DFT results

Formula	Case	Functional	Remark	Electron affinity [eV]
CdF<sub>2</sub>	2D sheet	DFT-PBE	-	5.00
SnSe	2D sheet, +0.75% biaxial strain in its plane	DFT-PBE	-	3.44
PtSnS<sub>4</sub>	2D sheet	DFT-PBE	-	4.82
SnSe<sub>2</sub>	2D sheet	DFT-HSE06	-	5.05
GeSe	sheet, +1.5% biaxial strain in its plane	DFT-PBE	-	4.70
ZnGeI4	sheet	DFT-PBEsol	-	4.03
VSeTe	sheet, +0.5% biaxial strain in its plane	DFT-PBEsol	-	5.18
Bi<sub>2</sub>S<sub>3</sub>	2D sheet	PBE+D3(BJ)	-	5.28
Mo<sub>2</sub>Se<sub>3</sub>Te	2D sheet	DFT-HSE06	doubtful	3.54
WMo3SSe7	sheet	LAK	doubtful	4.13
Si<sub>3</sub>C<sub>5</sub>	2D sheet, -1.6% biaxial strain in its plane	DFT-PBE	doubtful	4.27
BSb	2D sheet, +1% biaxial strain in its plane	DFT-r2SCAN	-	4.23
GeSc2Te4	sheet	DFT-r2SCAN	-	4.49
VReS2Se2	sheet	PBEsol+SOC	doubtful	4.75
Ga<sub>6</sub>Te<sub>3</sub>SeS<sub>2</sub>	2D sheet	DFT-PBE	doubtful	3.95
WS<sub>2</sub>	2D sheet, +1% biaxial strain in its plane	DFT-PBE	-	4.05
MoWS<sub>4</sub>	2D sheet, on the lattice of WMoSe4	PBE0@PBE	-	4.14
Bi<sub>2</sub>Te<sub>3</sub>	2D sheet, +1% uniaxial strain along a shortest lattice vector	RPBE+D3	-	4.28
ZnMgSn<sub>6</sub>O<sub>8</sub>	2D sheet, +1% biaxial strain in its plane	DFT-r2SCAN	doubtful	2.05
PtHfS<sub>4</sub>	2D sheet	HSE03	-	4.92
GeBiSbS<sub>4</sub>	2D sheet	DFT-PBE	-	4.90
InSe	2D sheet, +4% uniaxial strain along a shortest lattice vector	DFT-PBEsol	-	3.96
In2AlGaSe2Te2	2D sheet	SCAN	doubtful	4.47
Sb2Te3	sheet	PBE+D3(BJ)	-	3.99
VBiBr<sub>6</sub>	2D sheet, +3% uniaxial strain along a shortest lattice vector	WC	-	5.73
WSeTe	2D sheet	DFT-r2SCAN	-	3.61
Ga<sub>2</sub>TeSe	2D sheet	HSE06@PBE	doubtful	4.11
ScSbSTe2	sheet	DFT-r2SCAN	doubtful	4.17
MoS<sub>2</sub>	2D sheet, +2.4% biaxial strain in its plane	DFT (LDA)	-	4.57
SnPtS2Se2	sheet, +2% uniaxial strain in its plane, at right angles to a shortest lattice vector, other dimensions held	DFT-PBEsol	doubtful	4.57
Pb<sub>2</sub>SSe	2D sheet	HSEsol	doubtful	2.97
NaSbSeTe	sheet, +2.4% uniaxial strain along a shortest lattice vector, other dimensions held	DFT-PBEsol	-	4.54